Computed values

formula; system; method; remark; result
interstitial-type O defect in an electrode/dielectric/electrode stack of Mo(110) and amorphous Al2O3; interface 1, 2.1 Å from the electrode's surface plane, 8.9×10¹³ /cm²; DFT (PBEsol); "one site in one model; not checked against measurements"; formation energy at the electrode's Fermi level (against O2 molecules) -4.21 eV
O interstitial in a stack of monoclinic HfO2(010) between two TiN(001) electrodes with 7.5 more O per nm²; within the electrode, d = 2.4 Å from interface 1, 9.4×10¹³ cm^-2; LAK; "one site in one model; the defect moves or rebonds away from this site; includes a wider rearrangement of the stack; not checked against measurements"; formation energy at the electrode's Fermi level (against O2 molecules) -0.58 eV
interstitial hydrogen in an m-ZrO2(010) stack contacted on both sides by TiN(001) electrodes, with an O excess of 5.5 nm⁻²; in monoclinic ZrO2, 4.5 Å from the outermost electrode plane at interface 1, 9.2×10¹³ cm⁻²; HSE06 hybrid DFT; "one site in one model; only one void was searched; not checked against measurements"; formation energy at the electrode's Fermi level (against H2 molecules) 0.39 eV
substitutional Al at the Ta site in an amorphous Al2O3 stack between TaN(001) electrodes with 4.8 extra O/nm²; at interface 1 in the electrode's terminating plane, bound to 5 N + 1 O, defect density 8.0×10¹³ per cm²; r2SCAN meta-GGA; "one site in one model; not checked against measurements"; formation energy at the electrode's Fermi level (against fcc Al and bcc Ta) -0.52 eV
interstitial O in a stack of orthorhombic Hf0.5Zr0.5O2 between TiN(111) electrodes with 5.6 more O per nm²; interface 2, 1.5 Å from the electrode's surface plane, 6.3×10¹³ /cm²; DFT (PBEsol); "one site in one model; the defect moves or rebonds away from this site; not checked against measurements"; formation energy at the electrode's Fermi level (against O2 molecules) -3.62 eV
O vacancy in an W(110)-electrode stack of (010) m-HfO2 holding 5.6 more O per nm²; 6.5 angstrom from the electrode's outer atomic plane at interface no. 1, inside monoclinic HfO2, bonding partners 3 Hf, 9.4×10¹³ per square centimetre; HSE06 hybrid DFT; "one site in one model; not checked against measurements"; "formation energy at the electrode's Fermi level (against O2 molecules) 6.49 eV; scavenging energy to move this site's O into the electrode (negative if favourable) (between the electrode's inner atoms) 7.05 eV; energy to move this site's O to the nearer interface (negative if favourable) 2.70 eV"
an O vacancy in a stack of amorphous HfO2 between Ti3AlC(001) electrodes; 6.1 Å from the electrode's outer plane at interface 1, in the amorphous HfO2, at a site bonded to 3 Hf, 7.2×10¹³ per cm²; HSE06 hybrid DFT; "one site in one model; includes a false magnetism of the electrode; not checked against measurements"; "formation energy at the electrode's Fermi level (against O2 molecules) 6.31 eV; scavenging energy to move this site's O into the electrode (negative if favourable) (between the electrode's inner atoms) 2.09 eV; scavenging energy to move this site's O into the electrode (negative if favourable) (in a vacancy of C that the electrode already has) 0.73 eV; energy to move this site's O to the nearer interface (negative if favourable) 1.59 eV"
F doping on the O site in an amorphous HfO2 capacitor stack with Pt(111) electrodes on both sides; within the amorphous HfO2 layer, d = 9.0 Å from the electrode's outermost plane, interface 1, 4 Hf neighbours, 9.9×10¹³ cm^-2; r2SCAN meta-GGA; "one site in one model; includes a wider rearrangement of the stack; not checked against measurements"; formation energy at the electrode's Fermi level (against F2 molecules and O2 molecules) -0.99 eV
F on O's site in a stack of amorphous SiO2 between Ru(0001) electrodes with 1.1 more O per nm²; within the amorphous SiO2 layer, d = 4.6 Å from the electrode's outermost plane, interface 1, 2 Si neighbours, 10.5×10¹³ cm^-2; LAK; "one site in one model; includes a wider rearrangement of the stack; not checked against measurements"; formation energy at the electrode's Fermi level (against F2 molecules and O2 molecules) 1.96 eV
F on O's site in a stack of amorphous SiO2 between Mo(110) electrodes with 1.8 more O per nm²; within the amorphous SiO2 layer, d = 4.6 Å from the electrode's outermost plane, interface 1, 2 Si neighbours, 8.9×10¹³ cm^-2; r2SCAN meta-GGA; "one site in one model; includes another atom's leaving its site; includes a wider rearrangement of the stack; not checked against measurements"; formation energy at the electrode's Fermi level (against F2 molecules and O2 molecules) 0.69 eV
Al_W in W(110)/a-Al2O3/W(110) (O excess of 6.2 nm⁻²); at interface 1 in the electrode's terminating plane, bound to 2 O + 6 W, defect density 8.8×10¹³ per cm²; HSE06 hybrid DFT; "one site in one model; includes a wider rearrangement of the stack; a hybrid's energy for a metal is a doubtful reference; not checked against measurements"; formation energy at the electrode's Fermi level (against fcc Al and bcc W) -0.83 eV
TaC(001)/m-HfO2(001)/TaC(001) stack with an interstitial H; in monoclinic HfO2, 9.1 Å from the outermost electrode plane at interface 1, 7.5×10¹³ cm⁻²; r2SCAN meta-GGA; "one site in one model; only one void was searched; not checked against measurements"; formation energy at the electrode's Fermi level (against H2 molecules) 0.64 eV
Al-for-Ta substitution in the TaN(001)/a-HfO2/TaN(001) stack; at interface 1 in the electrode's terminating plane, bound to 5 N + 1 O, defect density 8.0×10¹³ per cm²; r2SCAN meta-GGA; "one site in one model; not checked against measurements"; formation energy at the electrode's Fermi level (against fcc Al and bcc Ta) -0.32 eV
O vacancy (V_O) in an MIM stack of amorphous Al2O3 with Ru(0001) electrodes; N = 10.5×10¹³ cm⁻², 2.1 Å from the electrode's outermost plane at interface 1, site with 2 Al and 1 Ru bonds; r2SCAN meta-GGA; "one site in one model; not checked against measurements"; "formation energy at the electrode's Fermi level (against O2 molecules) 3.92 eV; scavenging energy to move this site's O into the electrode (negative if favourable) (between the electrode's inner atoms) 4.85 eV; energy to move this site's O to the nearer interface (negative if favourable) 0.80 eV"
O vacancy in a stack of amorphous HfO2 and amorphous SiO2 between TiN(001) electrodes with 1.7 more O per nm²; 2.0 Å from the outermost electrode plane at interface 2 (with a-SiO2), site bonded to 1 Si and 1 Ti, 8.6×10¹³ cm⁻²; HSE06 hybrid DFT; "one site in one model; not checked against measurements"; "formation energy at the electrode's Fermi level (against O2 molecules) 5.55 eV; scavenging energy to move this site's O into the electrode (negative if favourable) (between the electrode's inner atoms) 7.19 eV; scavenging energy to move this site's O into the electrode (negative if favourable) (in a vacancy of N that the electrode already has) 1.57 eV; energy to move this site's O to the nearer interface (negative if favourable) 3.16 eV"
an N vacancy in a stack of amorphous Ta2O5 between TiN(001) electrodes; in the electrode's outer plane at interface 1, at a site bonded to 1 Ta + 5 Ti, 8.6×10¹³ per cm²; r2SCAN meta-GGA; "one site in one model; not checked against measurements"; formation energy at the electrode's Fermi level (against N2 molecules) 3.49 eV